{"compound": "GaAl₂BAs₄", "space_group": "No. 38", "method": "r²SCAN", "density [g/cm³]": 4.396, "mean distance to the nearest neighbour [Å]": 2.280, "lattice constant a [Å]": 3.852, "lattice constant b [Å]": 7.722, "lattice constant c [Å]": 11.03, "mean distance from the As site to its first shell of neighbours [Å]": 2.335}
{"compound": "LiNbRhGa", "space_group": "No. 216", "method": "PBE0", "theoretical smallest direct gap [eV]": 2.163}
{"compound": "BaAu2Sn2", "space_group": "I4/mmm", "system": "on the lattice of BaAu2Ga2", "method": "HSE12s", "theoretical band gap [eV]": 0.0}
{"compound": "K₂MgGeS₄", "space_group": "No. 121", "method": "r²SCAN", "static dielectric constant": 7}